HSE06 ΔSCF on r2SCAN+rVV10 geometries run on SiO2 (amorphous, 4.1 surface OH per nm²), C atom (in a molecule with no bond to the surface; bonded to 3 H and C; one of 2 alike) of intact adsorbed acetylacetone (enol), at a coverage of 0.69/nm² (remark: not checked against measurements; one small patch, and a learned potential made the glass; the surface is metastable, as it has a lower form) finished: C 1s binding energy shift relative to C bonded to 3 H and C in gas-phase Hacac (1.50 Å from its heavy neighbor) = -0.27 eV